Crystal, Space group, Functional, Result
Rb2TcBr5F, #107, r²SCAN+rVV10, me* (DOS) 11 m_0; CB effective density of states at 300 K 8.8e+20 cm^-3; energy distance to the next-lowest conduction band with the same spin orientation 0.12 eV; effective mass of a hole (m*h) 3.1 m_0; hole DOS effective mass 4.4 m_0; VB effective density of states at 300 K 2.3e+20 cm^-3
CsWCl6 (cesium hexachlorotungstate(V)), #15, r²SCAN+U+rVV10, me* (DOS) 7.0 m_0; CB effective density of states at 300 K 4.6e+20 cm^-3; energy distance to the next-lowest conduction band with the same spin orientation 0.01 eV; effective mass of a hole (m*h) 8.7 m_0; hole DOS effective mass 8.8 m_0; VB effective density of states at 300 K 6.5e+20 cm^-3
Co3MnSe4, P-43m, DFT-r2SCAN, me* (DOS) 1.3 m_0; CB effective density of states at 300 K 3.5e+19 cm^-3; energy distance to the next-lowest conduction band with the same spin orientation 0.09 eV; effective mass of a hole (m*h) 2.2 m_0; hole DOS effective mass 2.0 m_0; VB effective density of states at 300 K 6.9e+19 cm^-3
tetragonal potassium antimony hexafluoride, #132, DFT-r2SCAN, me* (DOS) 0.91 m_0; CB effective density of states at 300 K 2.2e+19 cm^-3; energy separation to the next conduction band 0.54 eV; effective mass of a hole (m*h) 13 m_0; hole DOS effective mass 12 m_0; VB effective density of states at 300 K 1e+21 cm^-3